Simulation summary

MACE-MPA-0 (machine-learned potential) gives a LaRhIn<sub>2</sub>(001) slab (#63) (7.9 Å slab) a surface energy γ of 0.95 J m-2.
PBEsol gives a MoCo<sub>2</sub>(10-10) slab (#194) (4.0 Å slab) a surface energy γ of 3.09 J m-2.
HSE06 predicts that a HfTiPd<sub>4</sub>Al<sub>2</sub>(11-20) slab (#187) (10.6 Å slab) (remark: doubtful: it includes the strain energy of another functional's geometry) has a surface energy γ of 1.88 J m-2.
HSE06 gives a GdSeO<sub>3</sub>Cl(010) slab (#62) (3.5 Å slab) (remark: doubtful: it includes the strain energy of another functional's geometry) a surface energy γ of 0.42 J m-2.
HSE06 gives a LaCo<sub>2</sub>Zn<sub>5</sub>(010) slab (#71) (3.6 Å slab) (remark: doubtful: it includes the strain energy of another functional's geometry) a surface energy γ of 1.16 J m-2.
PBEsol gives the (110) surface of Ti4MnCo5 (P4/mmm) (4.2 Å film) a surface energy γ of 2.13 J m-2.
PBEsol gives the (010) surface of Mn2Al3Si2 (Cm) (7.5 Å film) a surface energy γ of 2.02 J m-2.
HSE06 gives an Ag<sub>4</sub>Al<sub>5</sub>(100) slab (#2) (12.1 Å slab) (remark: doubtful: it includes the strain energy of another functional's geometry) a surface energy γ of 0.96 J m-2.
r2SCAN predicts that a CmCl<sub>3</sub>(0001) slab (#176) (6.2 Å slab) has a surface energy γ of 0.46 J m-2.
rev-vdW-DF2 gives a CaScPt<sub>2</sub>Al(100) slab (#119) (10.4 Å slab) (remark: doubtful: it includes the strain energy of another functional's geometry) a surface energy γ of 1.31 J m-2.
PET-MAD-S 1.6 (machine-learned potential) gives a Fr<sub>2</sub>TlRhF<sub>6</sub>(110) slab (#225) (9.8 Å slab) a surface energy γ of 0.36 J m-2.
r2SCAN+rVV10 gives a TiNi<sub>4</sub>(110) slab (#87) (7.9 Å slab) a surface energy γ of 2.98 J m-2.
PET-MAD-S 1.6 (machine-learned potential) predicts that a Nb<sub>5</sub>Bi(100) slab (#65) (6.9 Å slab) has a surface energy γ of 1.88 J m-2.
LDA gives the (010) surface of CuPS (Pnma) (5.3 Å film) (remark: doubtful: it includes the strain energy of another functional's geometry) a surface energy γ of 0.59 J m-2.
PBEsol predicts that the (10-11) surface of Li2SrAg2P2 (R-3m) (11.0 Å film) has a surface energy γ of 1.21 J m-2.
AM05 gives the (110) surface of NiAu4Zn3 (P4/mmm) (11.1 Å film) (remark: doubtful: it includes the strain energy of another functional's geometry) a surface energy γ of 1.38 J m-2.
HSE12 predicts that a Mg<sub>4</sub>Ga<sub>2</sub>N(110) slab (#141) (6.0 Å slab) (remark: doubtful: it includes the strain energy of another functional's geometry) has a surface energy γ of 1.23 J m-2.
HSE06 gives a SrCoSi(100) slab (#129) (5.8 Å slab) (remark: doubtful: it includes the strain energy of another functional's geometry) a surface energy γ of 1.22 J m-2.
SCAN+rVV10 predicts that a KGaSe<sub>2</sub>(001) slab (#15) (21.4 Å slab) (remark: doubtful: it includes the strain energy of another functional's geometry) has a surface energy γ of 0.40 J m-2.
PBEsol gives the (100) surface of PtCuAl4 (C2/m) (20.2 Å film) a surface energy γ of 1.38 J m-2.
SevenNet-l3i5 (machine-learned potential) predicts that a Cr<sub>2</sub>Ag<sub>2</sub>SbS<sub>6</sub>(010) slab (#12) (16.1 Å slab) has a surface energy γ of 0.35 J m-2.
optB88-vdW gives a RuCu<sub>2</sub>Al<sub>6</sub>(0001) slab (#164) (10.2 Å slab) (remark: doubtful: it includes the strain energy of another functional's geometry) a surface energy γ of 1.41 J m-2.
HSE06 gives an Y<sub>2</sub>Se<sub>3</sub>(10-11) slab (#167) (11.7 Å slab) a surface energy γ of 0.82 J m-2.
r2SCAN predicts that a Co<sub>2</sub>AuSn<sub>4</sub>(10-11) slab (#166) (10.7 Å slab) has a surface energy γ of 0.99 J m-2.